## Co3Ir (P63/mmc), (0001) surface, 4.1 Å film
DFT-PBE results
mean distance to the nearest neighbour: 2.459 Å
distance between the film's outermost nuclei: 2.028 Å
shortest distance between two atoms: 2.444 Å

## CrTiC2 (No. 166), (11-20) surface, slab thickness = 7.3 Å
DFT-PBEsol results
remark: doubtful
mean distance to the nearest neighbour: 1.964 Å
distance between the film's outermost nuclei: 6.008 Å
shortest distance between two atoms: 1.850 Å